First-principles data

the delta-AuSn (10-10) surface (t_film = 15.3 Å) was studied in r²SCAN, where its density of states within about 0.2 eV of the Fermi energy equals 0.415 states/eV per atom.